hybrid DFT (HSE06) gives Y_{Hf}-V_{O} in polar orthorhombic HfO2 (Pca2_1, No. 29) (charge 0, spin 1/2, on the O site with 3 Hf at a mean 2.10 Å, about C1 symmetry, nucleus: Hf with 7 O at 2.04 to 2.26 Å, 3.51 Å from the atom with the most spin) (remark: hardly checked against measurements for such a metal; the electron may be partly the host's own; the orbital term is left out, and may be large; the isotropic part lacks core polarization) a ¹⁷⁷Hf isotropic hyperfine parameter a_iso of 19.8 MHz and a ¹⁷⁷Hf anisotropic hyperfine parameter b (A∥ = a + 2b) of 0.58 MHz.